Crystal & Case & Functional & Remark & Result \\
\hline
hydroxylated m-ZrO2(-111) surface (4.5 bridging OH/nm²) & reaction O-H* + Ru(tmm)(CO)3 → O-Ru(CO)3(tmm·H)* (Ru(tmm)(CO)3 = tricarbonyl(trimethylenemethane)ruthenium) at a full inhibitor layer of butanal (bound by butanal + H* → C4H9O*; 3.0 per nm²), 1.33 nm² supercell & ωB97M-V//r2SCAN+rVV10 & not checked against measurements; from a constrained structure, not a true saddle; the true top may be higher & transition-state energy relative to the separated reactants 1.09 eV; energy barrier with respect to the adsorbed state 1.76 eV; E_TS(inhibited) − E_TS(uninhibited), each at its best site 0.64 eV \\
a-SiO2 slab with 4.1 surface OH per nm² & reaction O-[C3H9Si]* + Hf(OiPr)4 → O-Hf(OiPr)3* + [C3H9Si]OiPr (Hf(OiPr)4 = tetraisopropoxohafnium) at a full inhibitor layer of (dimethylamino)trimethylsilane (bound by SiMe3(NMe2) + H* → SiC3H9* + C2H7N; 2.8 per nm²), less one molecule per cell,, 1.45 nm² supercell & HSE06-D3(BJ)//r2SCAN+rVV10 & not checked against measurements; one patch of a glass that a learned potential made; the slab has a lower form; the top may be a constrained point on the way into the layer & transition-state energy relative to the separated reactants -0.24 eV \\